tetragonal ZnIr5Mg2B2 in P4/mbm, #127 was studied in DFT (r2SCAN), where its a-axis lattice constant equals 9.394 Å and its lattice parameter c equals 2.916 Å.
Within DFT (r2SCAN), tetragonal GaMgBa in P4/nmm, #129 is found to have an a-axis lattice constant of 4.773 Å and a lattice parameter c of 8.044 Å.
Within r2SCAN+D3(BJ), the point defect Sn_P in monoclinic AlPSe3 in C2/m, #12 (substituted fraction x = 1/6) is found to have an a-axis lattice constant of 17.60 Å, a unit cell dimension b of 3.503 Å, a lattice parameter c of 9.493 Å, a ⟨dNN⟩ (dopant site, 3-fold coordination) of 2.676 Å and a change in cell volume per atom of 0.164 %.
The point defect Al_B in monoclinic ScLi3B2O6 in P21/c, #14 (substituted fraction x = 1/8) was studied in hybrid DFT (HSE06), where its a-axis lattice constant equals 4.818 Å, its unit cell dimension b equals 5.917 Å, its lattice parameter c equals 9.470 Å, its ⟨dNN⟩ (dopant site, 3-fold coordination) equals 1.713 Å and its change in cell volume per atom equals 1.967 %.
The point defect Ti_Ta in tetragonal AlTa4Si in I422, #97 (substituted fraction x = 1/16) was studied in DFT (r2SCAN), where its a-axis lattice constant equals 6.249 Å, its lattice parameter c equals 5.064 Å, its ⟨dNN⟩ (dopant site, 15-fold coordination) equals 3.040 Å and its change in cell volume per atom equals -0.202 %.
The point defect Ga_Ge in rhombohedral Zn2GeO4 in R-3, #148 (substituted fraction x = 1/6) was studied in DFT (r2SCAN), where its a-axis lattice constant equals 14.24 Å, its lattice parameter c equals 9.517 Å, its ⟨dNN⟩ (dopant site, 4-fold coordination) equals 1.833 Å and its change in cell volume per atom equals 0.199 %.
Within DFT (r2SCAN), Zr substituting for Hf in MgHfBi in I4/mmm (1 in 10) is found to have an a-axis lattice constant of 4.394 Å, a lattice parameter c of 15.06 Å, a ⟨dNN⟩ (dopant site, 12-fold coordination) of 3.147 Å and a change in cell volume per atom of 0.250 %.
Au substituting for Sn in 1T-SnSe2 in P-3m1 (1 in 9) was studied in r2SCAN+rVV10, where its a-axis lattice constant equals 3.881 Å and its ⟨dNN⟩ (dopant site, 6-fold coordination) equals 2.744 Å.
The point defect Sc_Hf in hexagonal HfTe2 in P63mc, #186 (substituted fraction x = 1/8) was studied in r2SCAN+D3(BJ), where its a-axis lattice constant equals 3.975 Å, its lattice parameter c equals 13.66 Å, its ⟨dNN⟩ (dopant site, 6-fold coordination) equals 2.897 Å and its change in cell volume per atom equals -0.410 %.
Within DFT (r2SCAN), Ag substituting for Au in B11 TiAu in P4/nmm (1 in 16) is found to have an a-axis lattice constant of 3.319 Å, a lattice parameter c of 6.109 Å, a ⟨dNN⟩ (dopant site, 14-fold coordination) of 2.988 Å and a change in cell volume per atom of -0.020 %.
Experiment gives PtTe2 (P-3m1) a = 4.01, c = 5.201 Å (CdI2 type). Within DFT (PBEsol), moncheite (PtTe2) is found to have an a-axis lattice constant of 4.045 Å and a lattice parameter c of 5.149 Å.
Within DFT (r2SCAN), rhombohedral Ga6Ge5 in R-3c, #167 is found to have an a-axis lattice constant of 11.50 Å and a lattice parameter c of 11.60 Å.
S substituting for Te (site 3 of 3) in Zr5Te6 in P-3m1 (1 in 18) was studied in DFT (r2SCAN), where its a-axis lattice constant equals 11.79 Å, its lattice parameter c equals 7.110 Å, its ⟨dNN⟩ (dopant site, 5-fold coordination) equals 2.739 Å and its change in cell volume per atom equals -1.226 %.
Within DFT (r2SCAN), tetragonal Al2Ti2Hf in P4/mbm, #127 is found to have an a-axis lattice constant of 7.407 Å, a lattice parameter c of 3.203 Å, a crystal density of 6.202 g/cm^3, a mean NN distance of 2.677 Å and a smallest interatomic separation of 2.567 Å.
Within DFT (PBEsol), tetragonal ZnPt4Fe in P4/mmm, #123 is found to have an a-axis lattice constant of 2.738 Å, a lattice parameter c of 11.30 Å, a crystal density of 17.67 g/cm^3, a mean NN distance of 2.639 Å and a smallest interatomic separation of 2.626 Å.
Within hybrid DFT (HSE06), orthorhombic BiLuO3 in Pnma, #62 is found to have an a-axis lattice constant of 6.143 Å, a unit cell dimension b of 8.288 Å, a lattice parameter c of 5.683 Å, a crystal density of 9.917 g/cm^3, a mean NN distance of 2.189 Å and a smallest interatomic separation of 2.155 Å.
Within DFT (r2SCAN), the point defect P_Te in orthorhombic ScTeSe in Cmcm, #63 (12.5% P doping) is found to have an a-axis lattice constant of 4.033 Å, a unit cell dimension b of 14.63 Å, a lattice parameter c of 5.390 Å, a ⟨dNN⟩ (dopant site, 4-fold coordination) of 2.663 Å and a change in cell volume per atom of -2.182 %.
Within DFT (r2SCAN), the point defect O_N in orthorhombic In4NP3 in Pmm2, #25 (substituted fraction x = 1/4) is found to have an a-axis lattice constant of 4.049 Å, a unit cell dimension b of 8.099 Å, a lattice parameter c of 5.605 Å, a ⟨dNN⟩ (dopant site, 4-fold coordination) of 2.328 Å and a change in cell volume per atom of 0.675 %.
Within DFT (r2SCAN), cubic Ir7V in Fm-3m, #225 is found to have an a-axis lattice constant of 7.654 Å.
Within DFT (r2SCAN), Zr substituting for Hf in HfTi3Si2C6 in P3m1 (1 in 4) is found to have an a-axis lattice constant of 3.288 Å, a lattice parameter c of 16.20 Å, a ⟨dNN⟩ (dopant site, 4-fold coordination) of 2.139 Å and a change in cell volume per atom of 0.168 %.
The point defect In_Sn (6-fold site) in monoclinic Sn3F8 in P21/c, #14 (substituted fraction x = 1/12) was studied in r2SCAN+rVV10, where its a-axis lattice constant equals 5.033 Å, its unit cell dimension b equals 5.279 Å, its lattice parameter c equals 13.24 Å, its ⟨dNN⟩ (dopant site, 6-fold coordination) equals 2.086 Å and its change in cell volume per atom equals -1.433 %.
As substituting for C (next to 6 Sc) in YScCSe in P-3m1 (1 in 8) was studied in DFT (r2SCAN), where its a-axis lattice constant equals 3.693 Å, its lattice parameter c equals 12.81 Å, its ⟨dNN⟩ (dopant site, 6-fold coordination) equals 2.626 Å and its change in cell volume per atom equals 2.961 %.
Within DFT (PBEsol), tetragonal In2Au in I4/mcm, #140 (remark: doubtful: the k-mesh, or the interpolation on it, may be too coarse) is found to have an a-axis lattice constant of 6.734 Å and a lattice parameter c of 5.719 Å.
The point defect Mn_Ti in monoclinic TiSi2 in C2/c, #15 (substituted fraction x = 1/10) was studied in DFT (r2SCAN), where its a-axis lattice constant equals 3.524 Å, its unit cell dimension b equals 13.45 Å, its lattice parameter c equals 3.565 Å, its ⟨dNN⟩ (dopant site, 10-fold coordination) equals 2.624 Å and its change in cell volume per atom equals -0.570 %.
Within DFT (r2SCAN), the point defect Bi_Te in cubic TlHgKTe in F-43m, #216 (substituted fraction x = 1/8) is found to have an a-axis lattice constant of 8.164 Å, a ⟨dNN⟩ (dopant site, 8-fold coordination) of 3.588 Å and a change in cell volume per atom of -0.378 %.
The point defect B_Pt in cooperite (PtS) (substituted fraction x = 1/16) was studied in DFT (r2SCAN), where its a-axis lattice constant equals 3.470 Å, its lattice parameter c equals 6.074 Å, its ⟨dNN⟩ (dopant site, 4-fold coordination) equals 2.105 Å and its change in cell volume per atom equals -2.076 %.
Within DFT (r2SCAN), the point defect Li_Si in tetragonal Ni2HfSi2 in I4/mmm, #139 (25% Li doping) is found to have an a-axis lattice constant of 3.715 Å, a lattice parameter c of 9.602 Å, a ⟨dNN⟩ (dopant site, 5-fold coordination) of 2.249 Å and a change in cell volume per atom of -0.701 %.
Within DFT (r2SCAN), trigonal RuTiP in P31m, #157 is found to have an a-axis lattice constant of 6.222 Å and a lattice parameter c of 3.664 Å.
Within DFT (r2SCAN), the point defect Au_Pd (site 2 of 4) in tetragonal BiCu2Pd9 in P4/mmm, #123 (substituted fraction x = 1/18) is found to have an a-axis lattice constant of 4.002 Å, a lattice parameter c of 11.45 Å, a ⟨dNN⟩ (dopant site, 12-fold coordination) of 2.756 Å and a change in cell volume per atom of 0.721 %.
The point defect Mg_Ru in WC-type RuB (substituted fraction x = 1/18) was studied in DFT (r2SCAN), where its a-axis lattice constant equals 2.869 Å, its lattice parameter c equals 2.849 Å, its ⟨dNN⟩ (dopant site, 6-fold coordination) equals 2.284 Å and its change in cell volume per atom equals 0.989 %.
The point defect Mg_W in orthorhombic WO3 in Pbcn, #60 (substituted fraction x = 1/8) was studied in DFT (r2SCAN), where its a-axis lattice constant equals 7.893 Å, its unit cell dimension b equals 7.424 Å, its lattice parameter c equals 7.496 Å, its ⟨dNN⟩ (dopant site, 6-fold coordination) equals 2.001 Å and its change in cell volume per atom equals 0.801 %.
Within DFT (r2SCAN), the point defect Bi_Sn in hexagonal SnTaSe2 in P-6m2, #187 (substituted fraction x = 1/9) is found to have an a-axis lattice constant of 3.444 Å, a lattice parameter c of 9.254 Å, a ⟨dNN⟩ (dopant site, 2-fold coordination) of 2.977 Å and a change in cell volume per atom of 0.587 %.